DFT results

[r²SCAN + a wind-force scattering model] Al (Fm-3m, #225), hop of a single Pd impurity into an adjacent Al vacancy, hop length 2.83 Å, hop vector (0, 0.5, 0.5) in units of the lattice vectors a, b, c (remark: this method missed its lab check): wind effective charge–resistivity product K for current along the hop direction (negative if the atom is pushed with the electrons) = -236 uOhm cm